Calculated properties

PBE predicts that a two-dimensional (2D) nanosheet of ordered InSe₀.₇₅S₀.₂₅ (+1% in-plane biaxial strain) (remark: doubtful) has a hole effective mass (harmonic mean over directions) of 3.441 m₀.

PBE predicts that LaAgAl3 in I4mm has a formation energy per atom of -0.45 eV per atom.

PBE predicts that CuSn3 in Pm-3m has a DOS within ~0.2 eV of E_F of 0.441 states/eV per atom.

r2SCAN+D3(BJ) gives RuBr₃ in P6₃/mcm, #193 (+1.2% biaxial strain parallel to (0001)) a strain perpendicular to the (0001) plane of -0.207 %.

LDA gives Sn2CGe in P3m1 a lowest Γ-point phonon frequency excluding acoustic modes (imaginary reported as negative) of 41.78 1/cm.

PBEsol gives rutile VO₂ in P4₂/mnm, #136 ([100] axis strained uniaxially by -2%) a DOS within ~0.2 eV of E_F of 0.500 states/eV per atom, a DOS spin polarization near E_F of 84.96 %, a maximum spin magnetic moment on a single atom of 0.804 μB, an energy relative to the unstrained structure of 1.705 meV per atom and a uniaxial stress (tension positive) of -2.746 GPa.

r²SCAN gives a two-dimensional (2D) nanosheet of ordered InCl₀.₅Br₀.₅ (+1% in-plane biaxial strain) a m_e* of 0.38 m₀.

As measured, ZnSe0.5Te0.5 (alloy, F-43m) has a band gap of 2.12 eV. HSE06@PBE predicts that Zn2SeTe in R3m has a calculated band gap of 1.36 eV.

PBE predicts that LuAuSn in P63mc (at 1.5 GPa) has an electronic DOS g(E_F) of 0.146 states/eV per atom.

LDA predicts that ordered Sc₀.₅In₀.₅N in C2/m, #12 (+2.25% biaxial strain parallel to (001)) has a largest N–ligand distance in the first coordination shell of 2.366 Å and a strain perpendicular to the (001) plane of -1.359 %.

PBEsol gives NaMg₄Sc in F-43m, #216 (remark: without LO-TO splitting) an ω_max(Γ) of 354 1/cm.

r²SCAN predicts that a sheet of HfTaS2Se2 has a DOS within ~0.2 eV of E_F of 0.340 states/eV per atom.

HSE06 gives V₂HfMoO₈ in Cmmm, #65 a calculated band gap of 0.00 eV.

As measured, MoC (hexagonal) has a Poisson's ratio of 0.204. PBEsol gives WC-type MoC an elastic constant C13 of 178.3 GPa, an elastic constant C33 of 901.5 GPa, an elastic constant C44 of 276.0 GPa, a Poisson's ratio ν_H in the Hill approximation of 0.218, a longitudinal acoustic velocity (polycrystalline average) of 9.032 km s⁻¹ and a transverse elastic wave velocity in the polycrystal of 5.424 km s⁻¹.

r²SCAN predicts that Ta₅VN₆ in P-6, #174 has a formation energy per atom of -1.33 eV per atom.

r2SCAN+rVV10 gives LiLaVO₄ in P4/nmm, #129 (ISPIN = 1) an energy difference E − E_FM (reference initialized as FM) of 227.8 meV per V atom.